crystal; symmetry; theory; remark; energy of mixing from Sn4S7Se and Ge4S7Se in the P3m1 structure [meV/atom]
SnGe3S7Se; P3m1; DFT-HSE06; doubtful: it includes the strain energy of another functional's geometry; 19.03